orthorhombic In2Ga3As3S3 in Pmm2, #25 by r²SCAN with the gap of HSE06, with independent particles => highest principal refractive index at 1550 nm 2.84
TmCoSi2 in Cmcm by r2SCAN => mean ε2 of the transitions between bands from 800 to 2500 nm 24.1, mean absorption of a small sphere in water from 700 to 1350 nm 7.7 μm² per μm³, mean absorption of a small sphere in water from 400 to 700 nm 17.0 μm² per μm³